Calculated properties

Task: estimate the MACE-MPA-0 (machine-learned potential) result for Li₂Ba₂PAs [P6̄m2, No. 187].
Answer: bulk modulus 44 GPa

Q: What does PET-MAD-S 1.6 (machine-learned potential) give for HfNb₃AuIn [P1, No. 1]?
A: The bulk modulus is 140 GPa.

Q: What does HSE give for MgY₂Ag [P4/mmm, No. 123]?
A: The bulk modulus is 50 GPa.

Task: estimate the PET-MAD-S 1.6 (machine-learned potential) result for Zr₃WO₈ [P1, No. 1].
Answer: bulk modulus 198 GPa